cyclo[C(CH)CH(O)CHCCCH](ads) on Ru(10-11) | rev-vdW-DF2 | Bader net charge Q<sub>ads</sub>: -1.48 e | work function change upon adsorption at one adsorbate per 0.93 nm²: -0.47 eV | highest harmonic vibrational frequency of the adsorbate: 3045 cm^-1
wet-etch step in which HF(aq) and H<sub>3</sub>O⁺(aq) together cleave the Si-O bond of Si(OH)<sub>3</sub>-OB(OH)<sub>2</sub> (model cluster for borosilicate glass), 3 extra explicit H2O, [preassociated etchant] = 1 M, associative mechanism | r²SCAN-D4/SMD//B3LYP-D4 (remark: this method missed its lab check) | Gibbs free energy of activation ΔG‡ at 25 °C for the greatest climb from the reactants or any previously reached minimum: 53.3 kJ mol⁻¹ | common logarithm of the transition-state theory (TST) rate per bond per second with 1 molar pre-associated etchant at 25 °C: 3.5
interstitial H near the SiO<sub>2</sub>/Si<sub>0.75</sub>Ge<sub>0.25</sub>(001) interface, with Si<sub>0.75</sub>Ge<sub>0.25</sub> strained to match Si, Si<sub>0.75</sub>Ge<sub>0.25</sub> side of interface 1 at 8.3 Å, 1 Ge + 1 Si bonded (q = +1) and 1 Si bonded (q = -1) | HISS (remark: one site in one model; shallow levels aren't counted) | equilibrium trap charge state with the Fermi level at E<sub>v</sub> of Si<sub>0.75</sub>Ge<sub>0.25</sub>: 1 e | equilibrium charge state with E<sub>F</sub> at the conduction band edge of Si<sub>0.75</sub>Ge<sub>0.25</sub>: -1 e
reaction Mo((CH3)3CN)2Cl2* → Mo((CH3)3CN)Cl2* + (CH3)3CN* on Mo(110) | r²SCAN+rVV10//rev-vdW-DF2 (remark: the same calculation in rev-vdW-DF2 missed its lab check; the barrier may be far too high, as the path may not begin at the reactant's lowest pose; it probably has a faster way to split; further bonds break past the saddle) | activation barrier relative to the adsorbed reactant: 0.47 eV | transition-state energy relative to the gas-phase reactant: -5.66 eV
Nb (niobium) (Im-3m), H<sub>i</sub> diffusion | PBEsol on rescaled r²SCAN geometries (remark: the same calculation in r2SCAN missed its lab check on activation energies) | migration barrier for 3D diffusion without ZPE correction: 0.15 eV | 3D diffusion barrier with r2SCAN zero-point correction: 0.11 eV
Pd_5 cluster on the clean AlN(10-10) surface, most stable isomer not lying flat on the surface | r²SCAN+rVV10 | shortest intracluster Pd–Pd distance: 2.53 Å | min. distance to a surface nitrogen atom: 2.18 Å | overall charge state of the cluster from Bader charge analysis: -0.77 e | total Hirshfeld spin moment of the cluster: 0.1 μB | adhesion energy from a single-point free-cluster reference at the supported geometry (positive if bound): 8.15 eV
amorphous Si2N2O with 1.7 NH2, 3.4 OH and 3.4 NH per nm², surface O atom (bonded to H and Si; 1.0 Å below the surface's top heavy atom; one of 3 alike) | r²SCAN+rVV10 (remark: one small patch, and a learned potential made the glass; the surface is metastable, as it has a lower form) | O-H bond distance: 0.96 Å | O-Si bond distance: 1.64 Å
CH<sub>3</sub>C(O)OOH + Si(OH)(SiH<sub>3</sub>)<sub>2</sub>(SnH<sub>3</sub>) → CH<sub>3</sub>COOH + Si(OH)(SiH<sub>3</sub>)(SnH<sub>3</sub>)(OSiH<sub>3</sub>) (in water), non-ionized species at 1 mol·L⁻¹ in pure water, solvent not modeled explicitly | r²SCAN-D4/SMD//B3LYP-D4 (remark: checked against only a few measurements) | change in Gibbs energy on reaction at 25 °C: -494.9 kJ mol⁻¹